Simulation summary

Within r²SCAN, Fe₄Ir₂GaSi (space group P4̄m2) is found to have an elastic constant (C11) of 338 GPa, an elastic constant (C12) of 88.9 GPa, an elastic constant (C13) of 200 GPa, an elastic constant (C33) of 231 GPa, an elastic constant (C44) of 128 GPa and an elastic constant (C66) of 19.3 GPa.